DFT results

Calculations on MgAl2Si2(0001) surface in #164 (outermost layer a half-occupied layer of Mg, subsurface Si) with r²SCAN yield a shift of the outer Mg atoms toward the vacuum, relative to the slab midplane of -0.56 angstrom.
Calculations on the (010) surface of orthorhombic SiAs2 in Pbam (ending in As over 2 As) with r²SCAN+rVV10 yield a shift of the outer As atoms toward the vacuum, relative to the slab midplane of -0.06 angstrom.
With r²SCAN+rVV10, we obtain for super-Cmcm indium(III) antimonide(001) surface (outermost layer Sb, subsurface In) a shift of the outer Sb atoms toward the vacuum, relative to the slab midplane of 0.26 angstrom.
Calculations on a (011) slab of lutetium pyrosilicate (Lu2Si2O7) in #14 (outermost layer O, subsurface Lu, O and O) with r²SCAN yield a shift of the outer O atoms toward the vacuum, relative to the slab midplane of 0.12 angstrom.
With r²SCAN, we obtain for NaTi5Se8(20-1) surface in #12 (outermost layer a half-occupied layer of Na, subsurface Se) a shift of the outer Na atoms toward the vacuum, relative to the slab midplane of -0.82 angstrom.
With r²SCAN, we obtain for the (100) surface of Ba2ScO3F in I4mm (ending in Ba2ScO3F over Ba2ScO3F) a shift of the outer F atoms toward the vacuum, relative to the slab midplane of -0.31 angstrom and a shift of the outer Sc atoms toward the vacuum, relative to the slab midplane of -0.12 angstrom.
With r²SCAN, we obtain for D019 Fe3Ga(10-10) surface (outermost layer FeGa, subsurface 2 Fe) a shift of the outer Fe atoms toward the vacuum, relative to the slab midplane of -0.11 angstrom and a shift of the outer Ga atoms toward the vacuum, relative to the slab midplane of 0.07 angstrom.
Calculations on a (100) slab of sodium iron double molybdate (NaFeMo2O8) in #15 (outermost layer O, subsurface MoO and O) with r²SCAN+U yield a shift of the outer O atoms toward the vacuum, relative to the slab midplane of -0.10 angstrom.
With r²SCAN, we obtain for the (0001) surface of Sr2Pt3O8 in R-3m (ending in Sr over 3 O) a shift of the outer Sr atoms toward the vacuum, relative to the slab midplane of -0.34 angstrom.
With r²SCAN, we obtain for DyFe2Ge2(101) surface in #139 (outermost layer a half-occupied layer of Dy, subsurface Fe) a shift of the outer Dy atoms toward the vacuum, relative to the slab midplane of -0.35 angstrom.
Calculations on Ba3Sc2O5S(001) surface in #123 (outermost layer a half-occupied layer of S, subsurface Ba) with r²SCAN yield a shift of the outer S atoms toward the vacuum, relative to the slab midplane of -0.71 angstrom.
Calculations on MoNi3(100) surface in #59 (outermost layer MoNi3, subsurface MoNi3) with r²SCAN yield a shift of the outer Mo atoms toward the vacuum, relative to the slab midplane of -0.10 angstrom and a shift of the outer Ni atoms toward the vacuum, relative to the slab midplane of -0.04 angstrom.
Calculations on SrPtIn(100) surface in #62 (outermost layer Sr, subsurface In) with r²SCAN yield a shift of the outer Sr atoms toward the vacuum, relative to the slab midplane of -0.11 angstrom.
Calculations on a (100) slab of zinc bis(trifluoromethanesulfonyl)imide (ZnC4N2S4O8F12) in #14 (outermost layer F, subsurface F) with r²SCAN+rVV10 yield a shift of the outer F atoms toward the vacuum, relative to the slab midplane of 0.03 angstrom.
Calculations on NaUP3O11(010) surface in #14 (outermost layer Na (out of NaO), subsurface O (out of NaO), 2 O, O, O, P, PO, O, U, PO, 2 O, O, O, 2 O, PO, U, O, PO, P, O, O, 2 O, NaO, NaO and 2 O) with r²SCAN yield a shift of the outer Na atoms toward the vacuum, relative to the slab midplane of -0.40 angstrom.
With r²SCAN, we obtain for Sc5Ir4Ag(101) surface in #123 (outermost layer ScIr, subsurface ScIr and ScAg) a shift of the outer Sc atoms toward the vacuum, relative to the slab midplane of -0.14 angstrom and a shift of the outer Ir atoms toward the vacuum, relative to the slab midplane of -0.27 angstrom.
Calculations on Ca2ScWO6(10-1) surface in #14 (outermost layer O, subsurface O and O) with r²SCAN+U yield a shift of the outer O atoms toward the vacuum, relative to the slab midplane of -0.28 angstrom.
With r²SCAN, we obtain for the (001) surface of MnFe4B2P in I4/mcm (ending in half a plane of P over 2 Fe) a shift of the outer P atoms toward the vacuum, relative to the slab midplane of -0.09 angstrom.
Calculations on Sc2FeRh5B2(110) surface in #127 (outermost layer a half-occupied layer of Fe, subsurface ScRh2) with r²SCAN yield a shift of the outer Fe atoms toward the vacuum, relative to the slab midplane of -0.12 angstrom.
With r²SCAN, we obtain for BaRuO4F(001) surface in #2 (outermost layer 2 O, subsurface Ru) a shift of the outer O atoms toward the vacuum, relative to the slab midplane of 0.13 angstrom.
Calculations on MgPtAl(100) surface in #62 (outermost layer Mg, subsurface Al) with r²SCAN yield a shift of the outer Mg atoms toward the vacuum, relative to the slab midplane of -0.22 angstrom.
Calculations on Mn6Ga2C(101) surface in #123 (outermost layer a half-occupied layer of Mn, subsurface MnGa) with r²SCAN yield a shift of the outer Mn atoms toward the vacuum, relative to the slab midplane of -0.10 angstrom.
With r²SCAN, we obtain for the (110) surface of KAu(SO4)2 in C2/c (ending in K over 2 O) a shift of the outer K atoms toward the vacuum, relative to the slab midplane of -0.38 angstrom.
With r²SCAN, we obtain for beta-potassium tetrahydroborate(001) surface (outermost layer 2 H, subsurface KB) a shift of the outer H atoms toward the vacuum, relative to the slab midplane of 0.01 angstrom.